Simulation summary

- bare, unpassivated (101) surface of the anatase polymorph of TiO₂, surface Ti atom (bonded to 6 O, and to O of the adsorbate; 1.4 Å below the adsorbate-free surface's top heavy atom) beside adsorbed atomic O, surface coverage 0.86 nm⁻²: r²SCAN+rVV10 smallest bonded Ti–O distance 1.94 Å, largest bonded Ti–O distance 2.08 Å, Ti–O(ads) bond length 2.02 Å